## ScBiSb2S6, atomically thin sheet
r2SCAN results
avg. NN distance rNN: 2.563 angstrom
geometric thickness (center to center of the outermost atoms): 6.428 angstrom
lattice constant a: 3.846 angstrom
cell length b: 7.044 angstrom
average distance from the S site to the atoms in its nearest-neighbour shell: 2.788 angstrom

## InAsS4, sheet, +2% biaxial strain in its plane
MACE-MPA-0 (machine-learned potential) results
E_strained − E_unstrained: 5.876 meV/atom
average in-plane stress (tensile positive): 1.193 N/m

## W3MoO8 (P-6m2)
rVV10 results
calculated minimum direct energy gap: 1.108 eV

## aluminum oxide chloride (AlOCl) (Pmmn, no. 59)
rev-vdW-DF2 results
average electron effective mass: 0.39 m_e

## MoSTe, sheet, -1.5% biaxial strain in its plane
HSE06@PBE results
remark: doubtful
CBM depth below vacuum: 2.92 eV

## Ga2LuAlO6 (R3, no. 146), -1% uniaxial strain along [0001]
PBE results
lattice constant a: 5.196 angstrom
unit cell dimension c: 13.45 angstrom
calculated density: 6.931 g/cm^3
avg. NN distance rNN: 1.957 angstrom
distance from lutetium to the closest atom in its first coordination shell: 2.146 angstrom
largest Lu–ligand distance in the first coordination shell: 2.354 angstrom

## MgZnSSe (R3m, no. 160)
RPBE results
volume per atom: 24.4 Å³ per atom

## Hf3Zr2N5 (Immm, no. 71), -1.5% uniaxial strain along [010]
PET-OMAD-S (machine-learned potential) results
E_strained − E_unstrained: 4.572 meV/atom
uniaxial normal stress (compression negative): -8.713 GPa

## YZnPO (R-3m, no. 166), +1.6% biaxial strain in the (10-10) plane, other dimensions held
PET-OMAD-S (machine-learned potential) results
E_strained − E_unstrained: 6.034 meV/atom
avg. in-plane stress (+ = tension): 3.658 GPa

## CsRbPb2I6 (P4/mmm, no. 123)
PBE results
average electron effective mass: 0.17 m_e

## CoSi (P63/mmc)
TPSS results
average DOS within approximately ±0.2 eV of the Fermi level: 0.488 states/eV per atom
average Fermi velocity: 5.538 10⁵ m/s

## SmAuSi (P4/nmm, no. 129)
MACE-MPA-0 (machine-learned potential) results
formation enthalpy: -0.66 eV/atom